[RPBE] Ir/Cu(111) (single adatom, B step, triangular microfacet) (remark: the same calculation in r2SCAN+rVV10 missed its lab check on barriers; the adatom is metastable, as it's lower once it enters or rearranges the surface): hopping barrier on the upper terrace = 0.107 eV, hopping barrier along the step's foot = 0.485 eV, barrier for descending the step by a hop, from its upper edge = 0.897 eV, Ehrlich-Schwoebel barrier by a hop (descent saddle less terrace saddle) = 0.790 eV, barrier for descending the step by exchange, from its upper edge = 0.058 eV, Ehrlich-Schwoebel barrier by exchange (descent saddle less terrace saddle) = -0.049 eV
[HSE] α-AlF₃ [R-3c, no. 167], interstitial O atom, μ_i = μ_i(pure element) for every species (remark: a lower state may be missing; the guest may have taken a host atom's site; not checked against measurements): formation energy with Fermi level at valence band top (charge -2) = 16.07 eV
[HSE06 + Boltzmann transport with a constant mean free path] cubic Hg [Im-3m, no. 229], r2SCAN lattice parameters and atomic positions (remark: the same calculation in r2SCAN missed its lab check; the lattice has imaginary phonons at 295 K in one or more functionals): apparent carrier density from the size of the mean Hall coefficient at 295 K = 1.02 ×10²² cm⁻³, Hall mobility at 295 K per nm of mean free path = 3.05 cm²/(V s)
[r2SCAN ΔSCF on r2SCAN+rVV10 geometries] (0001)-oriented 4H-SiC with all top-layer Si atoms capped 1:1 by H, O atom (in ClMoO2; bonded to Mo; one of 2 alike) of the adsorbed product of the step Si-H* + MoO2Cl2 → Si-MoO2Cl* + HCl, 1.02 nm⁻² coverage (remark: its lab check passed, but had no case like this; the product may have lower forms; less sure, as electrons probably drifted into a level that the hole pulls down): core-level O 1s binding energy (from the vacuum level of the adsorbate-free surface, calibrated to one measured line) = 536.26 eV